Computed values

- Sr0.375Ca0.625V3O7 [Pnma], random alloy: r2SCAN+U mean nearest neighbour distances (Sr–O) 2.53 Å, mean nearest neighbour distances (Ca–O) 2.43 Å
- LiYW2O8 (lithium yttrium tungstate) [P2/c], (1 0 0)-oriented surface, outermost layer O, subsurface a half layer of Li and O, from the bulk band edges: hybrid DFT (HSE06) electron affinity 3.21 eV
- TaNb2B6 [P6/mmm], (10-10) surface, ending in half a plane of TaNb2 over 3 B: DFT (r2SCAN) work function 3.61 eV
- TlAlSiO4 [Pnma], missing thallium atom (VTl): r2SCAN with HSE06 band edges (remark: further charges may be stable) unpaired electrons (charge 0) 1, unpaired electrons (charge -1) 0.00
- LaSnO (1 0 0) surface [P4/nmm], outermost layer LaSnO, subsurface LaSnO: DFT (r2SCAN) surface energy 0.74 J/m²
- 3R-tungsten disulphide, antisite tungsten on the sulfur sublattice (WS), 3a position with (x, y, z) = (0, 0, 0.42): r2SCAN+rVV10 with HSE06 band edges (remark: further charges may be stable) transition level above valence band (+1/0) 0.58 eV, transition level below conduction band (+1/0) 1.03 eV, transition level above valence band (0/-1) 1.45 eV, transition level below conduction band (0/-1) 0.16 eV
- Sr4Bi2O [I4/mmm], (101) surface, ending in Sr over Bi, from the bulk band edges: hybrid DFT (HSE06) ionization energy 2.91 eV
- stannite Ag2CdGeSe4 [I-42m], lithium-on-cadmium substitution (LiCd): r2SCAN+rVV10 with HSE06 band edges transition level above valence band (0/-1) 0.05 eV, transition level below conduction band (0/-1) 0.82 eV
- Mg6SeS5 [C2/m], Se vacancy: r2SCAN with HSE06 band edges zero phonon line (hole capture at charge +1) 2.22 eV, relaxation energy (hole capture at charge +1) 0.88 eV, mean phonon energy (hole capture at charge +1) 35 meV, lower bound on the Huang Rhys factor (hole capture at charge +1) 25.3, classical barrier to nonradiative capture (hole capture at charge +1) 0.51 eV, emission peak if radiative (hole capture at charge +1) 1.34 eV
- BaBi2O6 [P-31m], (10-10) surface, ending in half a plane of BaO2 over Bi, from the bulk band edges: DFT (r2SCAN) ionization energy 6.76 eV
- MgCoGe (1 0 0) surface [P4/nmm], outermost layer MgCoGe, subsurface MgCoGe: DFT (r2SCAN) tensile surface stress averaged over directions 1.4 N/m
- Ba4CaMg (1 0 0) surface [P4/mmm], outermost layer 2 Ba (out of Ba2Ca), subsurface Ba2Mg: DFT (r2SCAN) work function 2.44 eV